C11b Cr2Al, [100] axis strained uniaxially by -2%
functional: HSE06
frequency of the lowest Γ-point optical mode (negative values denote imaginary frequencies): 259.0 cm-1

CsAgPo (P4/nmm), biaxial ε∥ = +1%, (001) plane
functional: HSE06
frequency of the lowest Γ-point optical mode (negative values denote imaginary frequencies): 23.57 cm-1

Ti4ZnInN2 (P-6m2), -3% [1-100] uniaxial strain, lateral dimensions fixed
functional: r2SCAN
frequency of the lowest Γ-point optical mode (negative values denote imaginary frequencies): 80.74 cm-1

Ti2PtS4Se2 (P3m1), on the lattice of Hf2PtS4Se2
functional: HSE06+D3(BJ)
frequency of the lowest Γ-point optical mode (negative values denote imaginary frequencies): 25.14 cm-1

Mg5ZnTe6 (P-31m), [0001] axis strained uniaxially by +2%
functional: r2SCAN
frequency of the lowest Γ-point optical mode (negative values denote imaginary frequencies): 32.48 cm-1

TiNb2Ta2N5 (P3m1)
functional: PET-OMAD-S (machine-learned potential)
frequency of the lowest Γ-point optical mode (negative values denote imaginary frequencies): 77.80 cm-1

chalcopyrite CdSnSb2, biaxial ε∥ = -2.4%, (100) plane
functional: PBEsol
frequency of the lowest Γ-point optical mode (negative values denote imaginary frequencies): 25.84 cm-1

Y2Co2Cu (Immm), on the lattice of Y2Ir2Cu
functional: HSE06
remark: doubtful
frequency of the lowest Γ-point optical mode (negative values denote imaginary frequencies): -427.8 cm-1

α-GeTe (R3m), [1-100] axis strained uniaxially by +0.5%
functional: MACE-MPA-0 (machine-learned potential)
frequency of the lowest Γ-point optical mode (negative values denote imaginary frequencies): 106.0 cm-1

Ti4TaCo3 (P4/mmm)
functional: PBEsol
frequency of the lowest Γ-point optical mode (negative values denote imaginary frequencies): 68.02 cm-1

Al3InP3As (Pmm2)
functional: PBEsol
frequency of the lowest Γ-point optical mode (negative values denote imaginary frequencies): 72.94 cm-1
mean clamped-ion dielectric constant: 9.206
direction-averaged n(0): 3.034

Sn7S2Se2Te3 (C2/m), in the Pb7S2Se2Te3 lattice
functional: PET-OMAD-S (machine-learned potential)
frequency of the lowest Γ-point optical mode (negative values denote imaginary frequencies): -62.02 cm-1